First-principles data

With r2SCAN+rVV10, we obtain for monoclinic CdZn₃Se₃Te (Cm) (remark: doubtful: it includes the strain energy of another functional's geometry) a ΔEf of -0.7 eV/atom.